{"formula": "NbWAl", "sg": "Imma", "xc": "PBEsol", "formation energy [eV/atom]": -0.09}
{"formula": "I4Li2NaTl", "sg": "Cmmm", "xc": "LDA", "formation energy [eV/atom]": -1.27}
{"formula": "CoPtTaZn", "sg": "I-4m2", "xc": "optB86b-vdW", "formation energy [eV/atom]": -0.41}
{"formula": "AsGaN2Sb2", "sg": "P3m1", "xc": "PBEsol", "formation energy [eV/atom]": 0.35}
{"formula": "LiScI4", "sg": "P2/m", "xc": "r2SCAN+D3(BJ)", "formation energy [eV/atom]": -1.66}
{"formula": "MgSe2", "sg": "C2/m", "xc": "HSE06", "remark": "doubtful: it includes the strain energy of another functional's geometry", "formation energy [eV/atom]": -0.84}
{"formula": "Cd5ZnSe2Te4", "sg": "P3m1", "xc": "PBEsol", "formation energy [eV/atom]": -0.43}
{"formula": "Cu4HfRu", "sg": "F-43m", "xc": "SCAN", "formation energy [eV/atom]": -0.15}
{"formula": "ClCs3O4S", "sg": "P-43m", "xc": "HSE06", "formation energy [eV/atom]": -1.86}
{"formula": "F6RbTc", "sg": "Fm-3m", "xc": "PBEsol", "formation energy [eV/atom]": -2.30}
{"formula": "N2RbV", "sg": "I-42d", "xc": "SevenNet-0 (machine-learned potential)", "remark": "doubtful", "formation energy [eV/atom]": -0.80}
{"formula": "Ca3MgSe4", "sg": "Pm-3m", "xc": "WC", "formation energy [eV/atom]": -1.83}
{"formula": "ordered SrS0.8Se0.2", "sg": "C2/m", "xc": "PBEsol", "formation energy [eV/atom]": -2.18}
{"formula": "černýite (copper cadmium tin sulphide)", "xc": "PET-OMAD-S (machine-learned potential)", "formation energy [eV/atom]": -0.44}
{"formula": "AsBr3Cd3", "sg": "Pm", "xc": "r2SCAN", "formation energy [eV/atom]": -0.81}
{"formula": "BaGd2O3", "sg": "P-3m1", "xc": "MACE-MPA-0 (machine-learned potential)", "remark": "not the ground state", "formation energy [eV/atom]": -2.84}
{"formula": "B8Ta3Zn", "sg": "P6/mmm", "xc": "r2SCAN-L", "remark": "doubtful: it includes the strain energy of another functional's geometry", "formation energy [eV/atom]": -0.38}
{"formula": "Hg6MgSe5Te2", "sg": "R3m", "xc": "MACE-MPA-0 (machine-learned potential)", "formation energy [eV/atom]": -0.31}
{"formula": "LiTe2Y", "sg": "P4/mmm", "xc": "r2SCAN", "formation energy [eV/atom]": -1.46}
{"formula": "CaHg3La2", "sg": "P4/mmm", "xc": "WC", "formation energy [eV/atom]": -0.63}
{"formula": "GeHf5N8", "sg": "R-3m", "xc": "mBEEF", "formation energy [eV/atom]": -1.43}
{"formula": "L12 Ag3Mg", "xc": "r2SCAN", "formation energy [eV/atom]": -0.12}
{"formula": "Sr2CaMoO6", "sg": "C2/m", "xc": "optB86b-vdW", "remark": "doubtful: it includes the strain energy of another functional's geometry", "formation energy [eV/atom]": -2.95}
{"formula": "AsC2In3Zr6", "sg": "Cm", "xc": "MACE-MPA-0 (machine-learned potential)", "formation energy [eV/atom]": -0.64}
{"formula": "ordered CdS0.6Te0.4", "sg": "Imm2", "xc": "BEEF-vdW", "formation energy [eV/atom]": -0.57}
{"formula": "AuCu2Pd5", "sg": "I4/mmm", "xc": "r2SCAN", "formation energy [eV/atom]": -0.08}
{"formula": "SrAuPtSi2", "sg": "I-4m2", "xc": "TM", "formation energy [eV/atom]": -0.65}
{"formula": "Cu2O2PbS2Sr", "sg": "P3m1", "xc": "r2SCAN+rVV10", "formation energy [eV/atom]": -1.16}
{"formula": "InNi6Sn5", "sg": "R32", "xc": "PBEsol", "formation energy [eV/atom]": -0.27}
{"formula": "CuIn2PtTi2", "sg": "P-6m2", "xc": "r2SCAN", "formation energy [eV/atom]": -0.39}
{"formula": "BaCu2Ni3", "sg": "P6/mmm", "xc": "rev-vdW-DF2", "formation energy [eV/atom]": -0.02}
{"formula": "Zr3In", "sg": "Pm-3n", "xc": "HSE06", "remark": "doubtful: it includes the strain energy of another functional's geometry", "formation energy [eV/atom]": -0.25}